Computed values

crystal & symmetry & case & method & remark & result \\
\hline
orthorhombic LiYbInPb intermetallic & No. 47 & - & DFT (r2SCAN) & - & magnetic moment 0.0 Bohr magnetons per atom \\
trigonal yttrium mercury bromide YHgBr3 & No. 147 & gap: HSE06, wavelength: 589, thickness: 500 & r²SCAN+rVV10 with independent particles and HSE06's gap, where absorption reaches 1 per μm & by direct transitions alone, 0.54 eV above the indirect gap & photon energy at which the absorption coefficient reaches 1 μm⁻¹ 2.23 eV \\
orthorhombic LiGdSn2 intermetallic & No. 63 & - & DFT (PBE) & - & ρ 6.92 g/cm^3; energy relative to competing phases 64 meV atom⁻¹; cohesive energy E_c 3.41 eV per atom; density of states at the Fermi level 0.59 per eV per atom \\
hexagonal H3 Sc1 Te3 Y2 & No. 189 & - & an optimally tuned hybrid (PBE-based, with a spin-orbit correction) & - & min. direct gap minus E_g (optimally tuned hybrid DFT) 0.01 eV \\
Li2La2Sb3As & I4mm & - & DFT (PBE) & - & magnetic moment 0.0 Bohr magnetons per atom \\
tetragonal F1 K1 O2 Ru1 & No. 88 & - & DFT (r2SCAN) & - & magnetic moment 0.0 Bohr magnetons per atom \\
orthorhombic sodium cadmium selenide Na2CdSe2 & No. 62 & - & r²SCAN+rVV10 & - & magnetic moment 0.0 Bohr magnetons per atom \\
Rb2CuFeF6 & Fm-3m & - & DFT (r2SCAN) & - & magnetic moment 0.0 Bohr magnetons per atom \\